First-principles data

According to r²SCAN+U, Rb2Mn(HPO4)(H2PO4)F2 [P21] has an average spin moment per Mn atom including induced moments of 4 Bohr magnetons.